1. hydroxylated monoclinic HfO2(-111), with 2.3 terminal OH and 2.3 bridging OH per nm², Hf atom (in C8H21HfN2O; bonded to 2 N and O, and to 2 O of the surface) of the adsorbed product of the step O-Hf(NEt2)3* + H2O → O-Hf(NEt2)2(OH)* + HNEt2 (earlier: Hf(NEt2)4 binds at O-H and loses NEt2 as HNEt2), coverage 0.76 per nm²: HSE06 ΔSCF on r2SCAN+rVV10 geometries (remark: not checked against measurements; the product may have lower forms; less sure for a transition metal in a compound) core-level Hf 4f7/2 binding-energy shift (relative to Hf bonded to 4 N in gaseous Hf(NEt2)4) 0.84 eV